DFT results

ωB97M-V//ωB97X-D3(BJ) predicts that gaseous WOBr3⁻ (anion of: tribromooxotungsten) has a 2S+1 (ground state) of 3. ωB97M-V//PBE0-D3(BJ) gives gaseous MoHI2 a ground-state 2S+1 of 4. ωB97M-V//ωB97X-D3(BJ) predicts that gaseous CoOF⁻ (anion of: fluorooxocobalt) has a 2S+1 (ground state) of 4. ωB97M-V//ωB97X-D3(BJ) predicts that gaseous MoHCl⁻ (anion of: chlorohydridomolybdenum) has a 2S+1 (ground state) of 6. ωB97M-V//PBE0-D3(BJ) predicts that gaseous Ru(CO)3(tBu-dad) (tBu-dad: 1,4-di-tert-butyl-1,4-diazabutadiene) has a ground-state 2S+1 of 1. ωB97M-V//ωB97X-D3(BJ) predicts that gaseous MoCl3Br⁻ (anion of: bromotrichloromolybdenum) has a 2S+1 (ground state) of 4. ωB97M-V//ωB97X-D3(BJ) predicts that gaseous TiF(NMe2)⁻ (anion of: (dimethylamido)fluorotitanium) has a 2S+1 (ground state) of 2. ωB97M-V//ωB97X-D3(BJ) gives gaseous FeCpH(CO)⁺ (rearranged, cation of: carbonyl(cyclopentadienyl)hydridoiron) a 2S+1 (ground state) of 4.